First-principles data

crystal	space group	theory	result
rhombohedral NdCrOS	R-3m	r2SCANh	density 5.69 g cm⁻³
NaBaSeF	P4/nmm	r2SCAN	ΔH_f -2.6 eV atom⁻¹